At the r2SCAN+rVV10 level, CdSn2Sb2 (R-3m) shows a volume per atom of 28.4 Å^3/atom.